Computed values

Compound; Space group; Method; Result
Y4SiAs2Se; I-4m2, tetragonal; r2SCAN; "ω_p 1.88 eV; RMS Fermi velocity 5.38 ×10⁵ m/s; ρ_0 × λ 79.5 ×10⁻¹⁶ Ω m²; lowest plasma frequency ω_p 1.82 eV; ω_p,max 2.00 eV; ρλ along the most favorable axis 71.7 ×10⁻¹⁶ Ω m²"
Ni2PdTe6; P-31m, trigonal; r2SCAN+rVV10; "ω_p 4.24 eV; RMS Fermi velocity 5.67 ×10⁵ m/s; ρ_0 × λ 17.1 ×10⁻¹⁶ Ω m²; lowest plasma frequency ω_p 4.23 eV; ω_p,max 4.26 eV; ρλ along the most favorable axis 16.4 ×10⁻¹⁶ Ω m²"
Y2ScTe4; C2/m, monoclinic; r2SCAN+rVV10; "shear modulus 25.4 GPa; modulus of elasticity in tension 63.9 GPa; ν 0.26; calculated density 5.50 g/cc; B 43.8 GPa; elastic anisotropy index Aᵁ 0.63"
magnesium thiochromite (MgCr2S4); P-3m1, trigonal; r2SCAN+rVV10; "avg. Bader vol. (Mg) 5.3 Å3; avg. Bader vol. (Cr) 9.8 Å3; avg. Bader vol. (S) 24.3 Å3"
C18H15Br2Sb; Fdd2, orthorhombic; r2SCAN+rVV10; "Br quadrupolar coupling magnitude 263 MHz; highest NQR transition frequency for Br 132 MHz"
C8H9NO6; Pc; r2SCAN+rVV10; "2p orbital population per C atom (occupied states) 2.5; occupied C 2p band center relative to the valence band maximum -5.21 eV; 1s orbital population per H atom (occupied states) 0.6; occupied H 1s band center relative to the valence band maximum -6.41 eV; 2p orbital population per O atom (occupied states) 4.7; occupied O 2p band center relative to the valence band maximum -3.53 eV"
Y2Mo4Al3C3; C2/c, monoclinic; r2SCAN; "ω_p 2.01 eV; RMS Fermi velocity 2.03 ×10⁵ m/s; ρ_0 × λ 26.5 ×10⁻¹⁶ Ω m²; lowest plasma frequency ω_p 1.78 eV; ω_p,max 2.25 eV; ρλ along the most favorable axis 21.9 ×10⁻¹⁶ Ω m²"
Cu2Au5Al; Pbam, orthorhombic; r2SCAN; ΔH_f -0.15 eV per atom